Simulation summary

r2SCAN+rVV10 predicts that Ba$_{8}$Bi$_{4}$O$_{17}$ (Cm) has a calculated band gap E$_{g}$ of 1.3 eV.

DFT-r2SCAN gives a Zr$_{5}$Si$_{4}$(010) slab (Pnma) a surface formation energy of 1.7 J m⁻².

DFT-r2SCAN gives SrPd (Cmcm) a rigidity modulus of 21 GPa and a Young's modulus of elasticity of 54 GPa.

DFT-r2SCAN gives Sc$_{2}$SiSe (I4$_{1}$/amd) an atomic volume of 21 Å^3/atom.

r2SCAN, against HSE06's band edges predicts that the Fe$_{Al}$ defect in GaAl$_{2}$P$_{3}$ (Cc) has an acceptor CTL w.r.t. VBM of 1.36 eV and a deepest defect level measured from the nearest band edge of 0.93 eV.

HSE06 (on a learned potential's structures, which DFT didn't relax again where its forces were small, with any size correction from that potential's own relaxations, and in HSE06's lattice) gives BiZnVO$_{5}$ (P2$_{1}$/c) a HSE06 diffusion barrier for interstitial copper along the most favourable path of 0.538 eV.

DFT-r2SCAN gives an Y$_{2}$Zn$_{2}$Te(01$\bar{1}$5) slab (R$\bar{3}$m) a surface formation energy of 0.8 J m⁻².

DFT-r2SCAN predicts that CaPb$_{3}$Se$_{4}$ (Cmmm) has a net spin moment of 0.0 μB/atom.